Cu₃SbS₂ (C2/m, no. 12) by DFT (r2SCAN) → avg. Im ε_inter for λ from 800 to 2500 nm 18
C₈H₈ClN₃S (P-1, no. 2) by r²SCAN+rVV10 → me* (26° from a*) 1.1 mₑ, electron effective mass at 5° from [101] 6.0 mₑ, electron effective mass at 12° from the normal to the ac plane 12 mₑ